Task: estimate the PBEsol on HSE06 geometries result for Ta on Hf's site next to interstitial H in HfO2 (space group Pca21) (charge -1, spin 1/2, about C1 symmetry, nucleus: O with 2 Hf at 2.05 to 2.11 Å, 1 Ta at 2.06 Å and 1 H at 2.28 Å, 2.06 Å from the atom with the most spin) (remark: the electron may be partly the host's own).
Answer: isotropic ¹⁷O hyperfine coupling a -2.93 MHz, axial ¹⁷O hyperfine coupling b (A∥ = a + 2b) -5.64 MHz, quadrupole coupling eQVzz/h of ¹⁷O 2.49 MHz and net spin on the atom (in its Voronoi cell) 0.056 electrons

Task: estimate the PBEsol on HSE06 geometries result for a vacancy of O next to a vacancy of O in theta-Al2O3 (space group C2/m) (charge +1, spin 1/2, on the O site with 3 Al at a mean 1.83 Å and the O site with 3 Al at a mean 1.79 Å, about C1 symmetry, nucleus: O with 3 Al at 1.76 to 1.88 Å, 1.78 Å from the atom with the most spin) (remark: this charge is never the stable one).
Answer: isotropic ¹⁷O hyperfine coupling a -10.1 MHz, axial ¹⁷O hyperfine coupling b (A∥ = a + 2b) -4.06 MHz, quadrupole coupling eQVzz/h of ¹⁷O 3.90 MHz and net spin on the atom (in its Voronoi cell) 0.029 electrons

Q: What does r²SCAN on HSE06 geometries give for the Ag$_{Zr}$ defect in monoclinic ZrO$_{2}$ (charge 0, spin 1/2, about C1 symmetry, nucleus: O with 1 Ag at 1.98 Å and 2 Zr at 2.10 to 2.15 Å, 2.77 Å from the atom with the most spin) (remark: a lower, rearranged state exists; in a test radical the isotropic part was over 25% off the all-electron value)?
A: The isotropic ¹⁷O hyperfine coupling a is -7.49 MHz and the axial ¹⁷O hyperfine coupling b (A∥ = a + 2b) is -4.40 MHz.